[HSE06 on r2SCAN geometries] amorphous InGaZnO4, O atom (bonded to 1 In and 2 Ga; 2.45 Å from the defect) at an O vacancy holding one H (charge -1; as H on metal; the missing O was bonded to 3 In and 1 Ga; nearest metals Ga at 1.5 Å, Zn at 1.9 Å, Ga at 2.2 Å, Zn at 3.2 Å and Ga at 3.3 Å) (remark: such values missed their lab check; a learned potential made the glass; metals trap two of the electrons, and in HSE06 such forms are almost never as stable as charge +1): ¹⁷O QCC (C_Q) = 6.52 MHz
[LAK + Boltzmann transport with a constant mean free path] spinel CuZr₂S₄, r2SCAN-relaxed structure (remark: not checked against measurements): transverse Lorentz-force magnetoresistance Δρ/ρ (mean over three axes, B × MFP = 100 T nm) = 0.52 %, transverse Lorentz-force magnetoresistance Δρ/ρ (mean over three axes, B × MFP = 1000 T nm) = 18 %, orbital LMR at B × MFP = 100 T nm (mean of three axes) = 0.049 %, orbital LMR at B × MFP = 1000 T nm (mean of three axes) = 1.2 %
[ωB97M-V/SMD//B3LYP-D4 with 12 explicit outer waters] aqueous [MoO(OH)(H₂O)₄]²⁺ ion, octahedral, S = 1/2: average total charge on the outer waters (IAO analysis) = 0.79 e
[a collision-limit estimate on CCSD(T)//PBE0-D3(BJ)] gas-phase reaction [InMe2(OiPr)]2 → 2 InMe2(OiPr) (remark: not checked against measurements): log10 of an upper bound on the high-pressure rate constant in s⁻¹ at 200 °C = -3.1, log10 of an upper bound on the high-pressure rate constant in s⁻¹ at 300 °C = 1.1, log10 of an upper bound on the high-pressure rate constant in s⁻¹ at 400 °C = 4.0